First-principles data

Formula & Symmetry & Method & Crystallographic density D$_{x}$ [g/cc] & Energy above the convex hull of competing phases [meV per atom] & Cohesive energy [eV per atom] \\
\hline
Be1 O3 Si1 & No. 39 & r²SCAN & 2.70 & 26 & 6.39 \\